At the r2SCAN meta-GGA level, a Zn atom (bonded to 4 O; 2.98 Å from the defect) at interstitial H (charge -1; as H on metal; nearest metals Ga at 1.6 Å, Ga at 2.4 Å, Zn at 3.0 Å, Zn at 3.2 Å and Zn at 3.3 Å) in amorphous Ga-Zn oxide (Ga:Zn = 1:2) (remark: such values missed their lab check; a learned potential made the glass; usually not the lowest form at this charge; includes a lasting rearrangement of the glass) shows a ⁶⁷Zn quadrupolar coupling constant C_Q of 15.8 MHz and a η_Q of 0.44. At the HSE06 on r2SCAN geometries level, a Zn atom (bonded to 4 O; 3.29 Å from the defect) at an O vacancy (charge +2; the missing O was bonded to 4 Zn; nearest metals Zn at 1.7 Å, Zn at 2.4 Å, Zn at 2.7 Å, Zn at 2.9 Å and In at 3.1 Å) in amorphous In-Zn oxide (In:Zn = 1:5) (remark: such values missed their lab check; a learned potential made the glass; includes a lasting rearrangement of the glass) shows a ⁶⁷Zn quadrupolar coupling constant C_Q of 20.9 MHz. At the HSE06 on r2SCAN geometries level, a Zn atom (bonded to 4 O at 1.95 to 2.02 Å) in amorphous In-Zn mixed oxide with a molar In-to-Zn ratio of 1:2 (quenched structure 6, no defects) (remark: such values missed their lab check; a learned potential made the glass) shows a ⁶⁷Zn quadrupolar coupling constant C_Q of -16.5 MHz.